{"formula": "bare W(110) surface", "case": "reaction [C4H9S]* + SiH3(NiPr2) → NiPr2* + [C4H9S]SiH3 (SiH3(NiPr2) = (diisopropylamino)silane) at a full inhibitor layer of butanethiol (bound by BuSH → C4H9S* + ½ H2; 6.1 per nm²), less one molecule per cell,, 1.48 nm² cell", "xc": "r2SCAN+rVV10", "remark": "not checked against measurements; from a constrained structure, not a true saddle; the reference layer relaxed to a lower form", "energy of the transition state with respect to the separated reactants [eV]": 2.40, "activation energy from the adsorbed state [eV]": 2.89}
{"formula": "bare TiN(100) surface", "case": "RuO4 adsorbed on a full inhibitor layer of methanethiol (bound by MeSH → CH3S* + ½ H2; 6.2 per nm²), 1.78 nm² cell, gas at 10 Pa", "xc": "transition-state theory on optB88-vdW//r2SCAN+rVV10", "remark": "not checked against measurements; with estimated vibrations", "log₁₀ of the equilibrium fractional surface coverage of the undissociated molecule at 250 °C, reactions excluded": 0.0}
{"formula": "amorphous HfO2 with 6.7 OH/nm²", "case": "reaction O-H* + HfCl4 → O-HfCl3* + HCl at a full inhibitor layer of 1,3-dimethylimidazol-2-ylidene (bound by IMe + H* → C5H9N2*; 0.8 per nm²), 1.19 nm² cell, gas at 10 Pa", "xc": "transition-state theory on rev-vdW-DF2//r2SCAN+rVV10", "remark": "not checked against measurements; from a constrained structure, not a true saddle; one patch of a glass that a learned potential made; the products lie above the transition state; with estimated vibrations", "Arrhenius activation energy of the surface reaction starting from the adsorbed state at 250 °C [eV]": 1.33, "log10 k_fwd (k_fwd in s⁻¹, adsorbed reactant) at 250 °C": 0.3, "log10 of the probability of reaction per gas-surface collision at 250 °C": 0.0}
{"formula": "bare Cu(111) surface", "case": "reaction SiH3(NSi2H6) → SiH3* + NSi2H6* at a full inhibitor layer of butanethiol (bound by BuSH → C4H9S* + ½ H2; 6.1 per nm²), less one molecule per cell,, 1.48 nm² cell, gas at 10 Pa", "xc": "transition-state theory on optB88-vdW//r2SCAN+rVV10", "remark": "not checked against measurements; from a constrained structure, not a true saddle; the inhibitors move aside, over an unknown barrier; with estimated vibrations", "log10 k_fwd (k_fwd in s⁻¹, adsorbed reactant) at 250 °C": -16.5}
{"formula": "amorphous SiO2 with 4.1 OH/nm²", "case": "HfCl4 adsorbed on a full inhibitor layer of (dimethylamino)dimethyl(3,3,3-trifluoropropyl)silane (bound by SiMe2(C2H4CF3)(NMe2) + H* → SiC5H10F3* + C2H7N; 2.1 per nm²), less one molecule per cell,, 1.45 nm² cell, gas at 10 Pa", "xc": "transition-state theory on r2SCAN+rVV10", "remark": "not checked against measurements; one patch of a glass that a learned potential made; the slab has a lower form; with estimated vibrations", "log₁₀ of the equilibrium fractional surface coverage of the undissociated molecule at 250 °C, reactions excluded": -4.7}
{"formula": "bare Ru(0001) surface", "case": "reaction HfCp(NMe2)3 → C11H22HfN3* + H* (by C-H scission; HfCp(NMe2)3 = (cyclopentadienyl)tris(dimethylamido)hafnium) at a full inhibitor layer of butyl(dimethylamino)dimethylsilane (bound by SiMe2(nBu)(NMe2) → SiC8H20N* + ½ H2; 1.9 per nm²), less one molecule per cell,, 1.57 nm² cell", "xc": "r2SCAN+rVV10", "remark": "not checked against measurements; an unconfirmed saddle; the inhibitors move aside, over an unknown barrier", "energy of the transition state with respect to the separated reactants [eV]": -1.45, "activation energy from the adsorbed state [eV]": 0.51, "transition-state destabilization by the inhibitor (positive if raised), inhibited minus uninhibited surface at their respective best sites [eV]": 1.61}